DFT results

Compound	Space group	Theory	B0 [GPa]
HgSn3SbAs	P21/m	r2SCAN+rVV10	54
orthorhombic Sc6CoCu5	Immm	r2SCAN+rVV10	98
tetragonal ZrNbGa6	P4/mmm	r²SCAN	122
tetragonal AlTa2O6	P4_2/mnm	r2SCAN+rVV10	263